DFT results

transfer of one hydrogen atom from SiH3CH3* to the surface, leaving SiH2CH3*, on CoSi(100) (Co/Si-terminated, 4.3 preadsorbed PF3/nm²), in-plane cell area 1.17 nm²
functional: RPBE//rev-vdW-DF2
remark: not checked against measurements
ΔE of reaction with adsorbates at infinite separation: 0.21 eV

reaction Al(CH3CH(CH2)CH3)2(Cp)* → Al(CH3CH(CH2)CH3)2* + (Cp)* on Al/Cu-terminated θ-CuAl2(101)
functional: r²SCAN+rVV10//rev-vdW-DF2
remark: this method puts whole depositions too far uphill
ΔE of reaction with adsorbates at infinite separation: -0.30 eV